Computed values

Q: What does HSEsol give for Tl4MoS4 in #215 (remark: doubtful)?
A: The net magnetic moment μ is 0.22 μ_B/atom.